crystal; symmetry; method; result
Tb7Cu3Te12; P1; the study of doping limits (r2SCAN+rVV10, against HSE06's band edges); "upper limit of the Fermi level under n-type doping, measured down from the CBM 0.56 eV; E_F − E_V at the p-type doping limit 0.04 eV; lower of the two doping limits, each measured into the gap from its band edge 0.04 eV"
Hf3Se2S4; C2/m; the study of doping limits (r2SCAN+rVV10, against HSE06's band edges); upper limit of the Fermi level under n-type doping, measured down from the CBM -0.89 eV
AgHgF3; R3c; the study of doping limits (r2SCAN, against HSE06's band edges); upper limit of the Fermi level under n-type doping, measured down from the CBM -0.23 eV
Li3PSe4; Pmn21; the study of doping limits (r2SCAN, against HSE06's band edges); upper limit of the Fermi level under n-type doping, measured down from the CBM 1.01 eV
TiNF; Pmmn; the study of doping limits (r2SCAN+rVV10, against HSE06's band edges); "upper limit of the Fermi level under n-type doping, measured down from the CBM -0.08 eV; E_F − E_V at the p-type doping limit 0.89 eV"
SrSi7P10; P1; the study of doping limits (r2SCAN, against HSE06's band edges); "upper limit of the Fermi level under n-type doping, measured down from the CBM -0.51 eV; E_F − E_V at the p-type doping limit 0.40 eV"
Hg3ZnTeS3; R3m; the study of doping limits (r2SCAN, against HSE06's band edges); upper limit of the Fermi level under n-type doping, measured down from the CBM -0.45 eV
Li7NbO6; R3; the study of doping limits (r2SCAN, against HSE06's band edges); "upper limit of the Fermi level under n-type doping, measured down from the CBM 0.89 eV; E_F − E_V at the p-type doping limit 2.24 eV"
KInSe2; I4/mcm; the study of doping limits (r2SCAN, against HSE06's band edges); upper limit of the Fermi level under n-type doping, measured down from the CBM 0.37 eV
CaZn(CO3)2; R-3; the study of doping limits (r2SCAN, against HSE06's band edges); upper limit of the Fermi level under n-type doping, measured down from the CBM 2.01 eV
Na5AuO3; Ibam; the study of doping limits (r2SCAN, against HSE06's band edges); upper limit of the Fermi level under n-type doping, measured down from the CBM 0.70 eV
In7As5Te3; P3m1; the study of doping limits (r2SCAN+rVV10, against HSE06's band edges); "upper limit of the Fermi level under n-type doping, measured down from the CBM -0.28 eV; E_F − E_V at the p-type doping limit 0.99 eV"
Zn6PtO8; C2/m; the study of doping limits (r2SCAN, against HSE06's band edges); "upper limit of the Fermi level under n-type doping, measured down from the CBM 0.31 eV; E_F − E_V at the p-type doping limit 0.47 eV; lower of the two doping limits, each measured into the gap from its band edge 0.31 eV"
InSb3Se6; P21/m; the study of doping limits (r2SCAN+rVV10, against HSE06's band edges); "upper limit of the Fermi level under n-type doping, measured down from the CBM 0.24 eV; E_F − E_V at the p-type doping limit -0.60 eV"
Na2SiP2; Ibam; the study of doping limits (r2SCAN, against HSE06's band edges); upper limit of the Fermi level under n-type doping, measured down from the CBM -0.26 eV
Sm4Cd2PdPtO12; P21/c; the study of doping limits (r2SCAN, against HSE06's band edges); "upper limit of the Fermi level under n-type doping, measured down from the CBM 0.79 eV; E_F − E_V at the p-type doping limit 0.50 eV; lower of the two doping limits, each measured into the gap from its band edge 0.50 eV"
Ho2Zn(SO4)2(TeO3)2; P-1; the study of doping limits (r2SCAN, against HSE06's band edges); upper limit of the Fermi level under n-type doping, measured down from the CBM 2.01 eV
Ag2HgGeS4; Pc; the study of doping limits (r2SCAN, against HSE06's band edges); "upper limit of the Fermi level under n-type doping, measured down from the CBM 0.25 eV; E_F − E_V at the p-type doping limit 0.36 eV"
Mg3ZnTe4; P-43m; the study of doping limits (r2SCAN+rVV10, against HSE06's band edges); upper limit of the Fermi level under n-type doping, measured down from the CBM 0.28 eV
Ga2Sn2S5; Pna21; the study of doping limits (r2SCAN, against HSE06's band edges); "upper limit of the Fermi level under n-type doping, measured down from the CBM 0.75 eV; E_F − E_V at the p-type doping limit 0.27 eV; lower of the two doping limits, each measured into the gap from its band edge 0.27 eV"
CsBiO2; C2/c; the study of doping limits (r2SCAN, against HSE06's band edges); upper limit of the Fermi level under n-type doping, measured down from the CBM 0.40 eV
Ag2CuAsSe4; I-4; the study of doping limits (r2SCAN+rVV10, against HSE06's band edges); "upper limit of the Fermi level under n-type doping, measured down from the CBM 0.16 eV; E_F − E_V at the p-type doping limit -0.31 eV; lower of the two doping limits, each measured into the gap from its band edge -0.31 eV"
InGa2Sb3; Cc; the study of doping limits (r2SCAN+rVV10, against HSE06's band edges); "upper limit of the Fermi level under n-type doping, measured down from the CBM -0.34 eV; E_F − E_V at the p-type doping limit -0.83 eV"
CdInBr3; Pnma; the study of doping limits (r2SCAN+rVV10, against HSE06's band edges); upper limit of the Fermi level under n-type doping, measured down from the CBM 0.29 eV
β-SnSe; -; the study of doping limits (r2SCAN+rVV10, against HSE06's band edges); "upper limit of the Fermi level under n-type doping, measured down from the CBM -0.05 eV; E_F − E_V at the p-type doping limit -0.50 eV"
PtGaSe3; P-3m1; the study of doping limits (r2SCAN+rVV10, against HSE06's band edges); upper limit of the Fermi level under n-type doping, measured down from the CBM 0.28 eV
MgZn5O6; C2/m; the study of doping limits (r2SCAN, against HSE06's band edges); "upper limit of the Fermi level under n-type doping, measured down from the CBM -0.13 eV; E_F − E_V at the p-type doping limit 0.59 eV"
CaWN2; P-6m2; the study of doping limits (r2SCAN, against HSE06's band edges); "upper limit of the Fermi level under n-type doping, measured down from the CBM 0.99 eV; E_F − E_V at the p-type doping limit -3.19 eV"
B4AsP3; I-42m; the study of doping limits (r2SCAN+rVV10, against HSE06's band edges); "upper limit of the Fermi level under n-type doping, measured down from the CBM -0.37 eV; E_F − E_V at the p-type doping limit -0.97 eV"
NaTl4In5Se10; R-3m; the study of doping limits (r2SCAN+rVV10, against HSE06's band edges); "upper limit of the Fermi level under n-type doping, measured down from the CBM -0.30 eV; E_F − E_V at the p-type doping limit -0.38 eV"
CuHg2AlSe4; I-4; the study of doping limits (r2SCAN+rVV10, against HSE06's band edges); "upper limit of the Fermi level under n-type doping, measured down from the CBM -0.02 eV; E_F − E_V at the p-type doping limit 0.17 eV"
Ag2CrO4; Fddd; the study of doping limits (r2SCAN, against HSE06's band edges); upper limit of the Fermi level under n-type doping, measured down from the CBM 0.04 eV